Simulation summary

According to PBEsol on rescaled r²SCAN geometries, the Cl–Cl complex, with each Cl sitting off-centre in its own Ru vacancy, in elemental ruthenium (Ru) [P63/mmc] (96-site cell, d = 4.21 Å (sites 4.27 Å apart), no host neighbours in common, CN(Cl–Ru) = 3 for each Cl) (remark: the same calculation in r2SCAN missed its lab check on indium's pairs in Cu and Ag; may include binding to the vacancy beside Cl) has an Eb (positive if bound) of 0.015 eV.

At the r2SCAN meta-GGA level, a Ga atom (bonded to 5 O at 1.89 to 2.06 Å) in amorphous In-Ga-Zn oxide (In:Ga:Zn = 1:4:1) (defect-free, quenched sample 3) (remark: such values missed their lab check; a learned potential made the glass; the sign means little, as η is near 1) shows a ⁷¹Ga quadrupole coupling constant (C_Q) of -12.5 MHz and an EFG tensor asymmetry of 0.98.

According to r²SCAN+rVV10, the reaction Si-H* + Sb(NMe2)3 → Si-Sb(NMe2)2* + HNMe2 (ligand exchange on a hydrogen-ended surface) on Si(100)-(2×1):H, one H per surface dimer atom (cell cross-section 1.18 nm² parallel to the surface) has a zero-point vibrational energy (ZPVE) correction to the barrier height, measured from the adsorbed state of -0.04 eV, a ΔZPE of the transition state relative to the separated reactants of -0.03 eV, a change in zero-point energy on adsorption, before reaction of 0.01 eV and a change in the reaction energy on including ZPE, for separated reactants going to separated products of 0.09 eV.

At the HSE06 (relaxed in HSE06) + transition-state theory with r²SCAN prefactors level, H_i defect in amorphous Al-Sn-Zn oxide, cation ratio Al:Sn:Zn = 1:2:4 (site mean) (remark: a learned potential made the glass; not checked against measurements) shows a log10 of the proton hop rate (s⁻¹) to another O, lowest-barrier hop, charge state +1, 100 °C of 5.5, a log10 of the proton hop rate (s⁻¹) to another O, lowest-barrier hop, charge state +1, 250 °C of 7.6 and a log10 of the proton hop rate (s⁻¹) to another O, lowest-barrier hop, charge state +1, 400 °C of 8.8.

At the DD-r²SCAN level, a Mg–P defect pair (Mg_Si–P_Si) in α-quartz silicon(IV) oxide [P3221] (total spin moment of 1 μB in the -2 charge state and 0 μB in the -3 charge state) (remark: one charge is never the lowest (negative U); the pair isn't bound at some charges; an unsure charge correction; such values missed their lab check) shows a relaxation energy in charge state -2, from the equilibrium geometry of charge state -3 of 3.13 eV and a relaxation energy in charge state -3, from the equilibrium geometry of charge state -2 of 3.03 eV.

According to PBEsol on HSE06 geometries, Sr on Ga's site in beta-Ga2O3 [C2/m] (charge 0, spin 1/2, on the Ga site with 6 O at a mean 2.00 Å, about C1 symmetry, nucleus: Ga with 4 O at 1.81 to 1.90 Å, 1.9 Å from the atom with the most spin) (remark: a lower, rearranged state exists; the isotropic part lacks core polarization) has an A_iso(⁶⁹Ga) of -50.8 MHz and a b(⁶⁹Ga) (axial hf term, A∥ = a + 2b) of 1.13 MHz.

At the r²SCAN+rVV10 level, the reaction La(OCH3)3* → La vacancy + La(OCH3)3(g) at a top La atom (originally bonded to 8 Cl) on LaCl3(10-10) surface (simulation cell with a 1.96 nm² cross-section parallel to the surface) (remark: not checked against measurements; a state may be metastable) shows an E_des of the etch product of 5.12 eV.

According to PBEsol on r²SCAN geometries, vacancy-assisted Fe migration in tantalum diboride (TaB2) [P6/mmm] (substitutional on the Ta site, paired with V_Ta) (remark: not checked against measurements; an upper bound; activation energies built on it missed their lab check) has a migration energy in the (001) plane of 5.08 eV, an upper bound on the 3D migration barrier of 6.95 eV and an energy of the highest solute–vacancy exchange transition state above the lowest-energy solute–vacancy pair of 1.89 eV.

At the r²SCAN with a full core hole level, an O atom (neighbours Ga at 1.91 Å (which has 5 O), Zn at 1.97 Å (4 O), Ga at 1.98 Å (4 O), In at 2.23 Å (6 O); 2.34 Å from the defect) at an O vacancy (charge 0; the missing O was bonded to 1 In, 2 Ga and 1 Zn; nearest metals In at 1.6 Å, Ga at 1.6 Å, Ga at 2.7 Å, Zn at 3.1 Å and Ga at 3.2 Å) in amorphous 3:2:1 indium-gallium-zinc oxide (remark: such values missed their lab check; a learned potential made the glass; the structure isn't a minimum in HSE06) shows an O K-edge absorption onset shift relative to the same atom without the defect of -0.27 eV and an O K-edge absorption centroid shift relative to the same atom without the defect of -0.01 eV.

According to optB88-vdW//rev-vdW-DF2, TiI4 adsorbed on Al-terminated γ-TiAl(110) precovered with 8.8 CH3 per nm² (1.37 nm² of surface per periodic cell) (remark: the same calculation in rev-vdW-DF2 missed its lab check on clean surfaces; the surface itself rearranges; the layer rearranges into a lower form than its reference; the layer has a lower arrangement that the search missed; the search may have missed a lower arrangement of the layer; may include a further rebuilding of the surface; the layer is metastable) has a surface binding energy of the adsorbate, Eb (negative if bound) of -0.92 eV.

According to rev-vdW-DF2, Al at the coincidence interface of Ir(111) with two sheets of graphene (one solute atom per 0.83 nm², matched at 13:16 surface cells, rotated by 13.9°, graphene strained by -0.5% and -0.5%) (remark: the same calculation in r2SCAN missed its lab check; an idealized interface, with no sites tried inside the graphene) has a Rice-Wang change in work of separation per solute atom, solute on the Ir fracture surface (negative if embrittling) of -0.06 eV.

According to rev-vdW-DF2//r²SCAN+rVV10, the reaction HF(g) → HF(surface, split or whole) on surface formed by adsorbing HF on bare rutile GeO2(110) at an areal density of 8.4 nm⁻² (simulation cell with a 1.07 nm² cross-section parallel to the surface) (remark: not checked against measurements; sensitive to the slab's thickness) has a mean differential reaction energy over the range from zero to this coverage of -1.11 eV and an average ΔE of reaction over the coverage range from 5.6 per nm² to the present coverage of -0.61 eV.